We ran HSE06 hybrid DFT on La$_2$O$_2$(O$_2$) [C2/m, No. 12] and found that its magnetization M is 0.00 μB/atom. When Cs$_2$TiGe$_3$O$_9$ [P6$_3$/m, No. 176] is calculated with r²SCAN+rVV10, the magnetization M is 0.00 μB/atom. We ran r2SCAN meta-GGA on TbCuSn2 [P4/nmm] (remark: 4f moments left out) and found that its magnetization M is 0.00 μB/atom. When CrGeO$_4$ [I4$_1$md, No. 109] is calculated with r2SCAN meta-GGA, the magnetization M is 0.33 μB/atom. We ran r2SCAN meta-GGA on α-Zr [P63/mmc] and found that its magnetization M is 0.00 μB/atom. We ran r2SCAN meta-GGA on Tb [Im-3m, No. 229] (remark: 4f moments left out) and found that its magnetization M is 0.00 μB/atom. When Tb (P63/mmc) is measured, the saturation moment per atom is 9.25 μB. When the rhodium iridium telluride RhIr$_2$Te$_6$ [C2/m, No. 12] is calculated with optB86b-vdW, the magnetization M is 0.00 μB/atom. We ran r²SCAN+rVV10 on Ca2Al3Ge [Cm] and found that its magnetization M is 0.00 μB/atom. We ran HSE06 hybrid DFT on the zinc beryllium oxide Zn$_2$BeO$_3$ [Cmc2$_1$, No. 36] and found that its magnetization M is 0.00 μB/atom. We ran r2SCAN meta-GGA on the calcium indium sulfide Ca$_2$In$_2$S$_5$ [P-3m1, No. 164] and found that its magnetization M is 0.00 μB/atom. When the scandium hafnium nitride ScHf$_5$N$_5$ [C2/m, No. 12] is calculated with r2SCAN meta-GGA, the magnetization M is 0.00 μB/atom. We ran r2SCAN meta-GGA on the Li-Pu-Ir compound LiPu$_4$Ir$_3$ [Im-3m, No. 229] and found that its magnetization M is 2.51 μB/atom. When CuAsTe [Pnma, No. 62] is calculated with r2SCAN meta-GGA, the magnetization M is 0.00 μB/atom. We ran r²SCAN+rVV10 on CsAuSiS$_3$ [C2/m, No. 12] and found that its magnetization M is 0.00 μB/atom. When the lanthanum niobium oxide LaNb$_7$O$_{19}$ [P321, No. 150] is calculated with r²SCAN+rVV10, the magnetization M is 0.00 μB/atom. When the magnesium tantalum boride MgTaB$_4$ [P6/mmm, No. 191] is calculated with GGA-PBEsol, the magnetization M is 0.00 μB/atom.